Computed values

We ran hybrid DFT (HSE06) on Ti incorporated on the Hf sublattice in Hf<sub>2</sub>N<sub>2</sub>S in P-3m1, no. 164 (1 in 12) and found that its calculated widest band gap in the vicinity of the Fermi level is 1.547 eV and its calculated ε(lowest unoccupied) − ε(highest occupied) is 1.547 eV.

We ran hybrid DFT (HSE06) on N incorporated on the O sublattice in BaPbAlTaO<sub>6</sub> in I-4m2, no. 119 (1 in 18) and found that its calculated widest band gap in the vicinity of the Fermi level is 2.483 eV, its calculated ε(lowest unoccupied) − ε(highest occupied) is 0.000 eV, its total spin moment per cell is 1 μ_B and its largest local spin magnetic moment μ<sub>spin</sub> is 0.718 μ_B.

When P incorporated on the S sublattice (next to 2 Sn and 1 Ti) in TiSn<sub>3</sub>S<sub>8</sub> in R-3m, no. 166 (1 in 16) is calculated with rSCAN, the calculated widest band gap in the vicinity of the Fermi level is 0.563 eV and the calculated ε(lowest unoccupied) − ε(highest occupied) is 0.563 eV.

When W<sub>2</sub>S<sub>3</sub>Se in P3m1, no. 156 is calculated with rev-vdW-DF2, the calculated widest band gap in the vicinity of the Fermi level is 0.903 eV and the calculated ε(lowest unoccupied) − ε(highest occupied) is 0.903 eV.

We ran rVV10 on a neutral As vacancy in InAs (indium arsenide) in P3m1, no. 156 (under +2% of biaxial strain in the (0001) plane, 36-atom cell) and found that its calculated widest band gap in the vicinity of the Fermi level is 0.310 eV and its calculated ε(lowest unoccupied) − ε(highest occupied) is 0.000 eV. In experiments on undoped InAs (F-43m), the band gap is 0.35 eV (298 K).

We ran DFT (PBE) on B incorporated on the Si sublattice (site 2 of 3) in Sn<sub>2</sub>Si<sub>3</sub>C<sub>5</sub> in R3m, no. 160 (1 in 9) and found that its calculated widest band gap in the vicinity of the Fermi level is 0.954 eV and its calculated ε(lowest unoccupied) − ε(highest occupied) is 0.000 eV.

We ran hybrid DFT (HSE06) on La<sub>2</sub>Si<sub>3</sub>O<sub>9</sub> in P6<sub>3</sub>/m, no. 176 and found that its calculated widest band gap in the vicinity of the Fermi level is 6.295 eV and its calculated ε(lowest unoccupied) − ε(highest occupied) is 6.295 eV.

When Si incorporated on the N sublattice in ZnN<sub>4</sub>H<sub>8</sub>Br<sub>2</sub> in C2/m, no. 12 (1 in 8) is calculated with PBE0@PBE, the calculated widest band gap in the vicinity of the Fermi level is 2.320 eV, the calculated ε(lowest unoccupied) − ε(highest occupied) is 2.222 eV, the total spin moment per cell is 1 μ_B and the largest local spin magnetic moment μ<sub>spin</sub> is 0.213 μ_B.